Within TASK, a regular O atom (as a self-trapping site) near the interface of amorphous HfO2 on amorphous InGaZn4O7 (2.3 Å into the amorphous InGaZn4O7 from interface 1, at a site bonded to 1 Ga + 1 In + 1 Zn) (remark: one site in one model; shallow levels aren't counted) is found to have a stable charge q between the valence and conduction band edges of a-InGaZn4O7 of 0.00 e. Within HSE, Sn on Mg's site in MgO [Fm-3m] (net spin 1 μB at charge +1 and 0 μB at charge 0) (remark: one charge is never the lowest (negative U)) is found to have a (+1/0) CTL above the VBM of 4.32 eV and a (+1/0) CTL below the CBM of 2.22 eV. The vacancy–Si complex (VO–SiHf) in monoclinic HfO2 (O site surrounded by 3 Hf atoms averaging 2.08 Å away, m_tot(q = -1) = 1 μB, m_tot(q = -2) = 0 μB) was studied in HISS (remark: such values missed their lab check), where its structural relaxation energy of the q = -1 state from the atomic positions of the q = -2 state equals 0.88 eV, its Huang–Rhys factor in charge state -1, starting from the geometry of charge state -2 equals 24, its 1D effective phonon energy ħΩ, charge -1, -1/-2 CCD equals 29 meV, its structural relaxation energy of the q = -2 state from the atomic positions of the q = -1 state equals 0.82 eV, its Huang–Rhys factor in charge state -2, starting from the geometry of charge state -1 equals 23 and its 1D effective phonon energy ħΩ, charge -2, -1/-2 CCD equals 28 meV. A Na dopant on an In site (NaIn) in bixbyite In2O3 [Ia-3] (In site with C2 symmetry, charge state -2) was studied in r²SCAN, where its Na self-force constant along the softest principal axis equals 3.7 eV/Å², its intermediate principal on-site spring constant k_mid of sodium equals 5.5 eV/Å² and its largest eigenvalue of the on-site force-constant matrix of Na equals 6.3 eV/Å².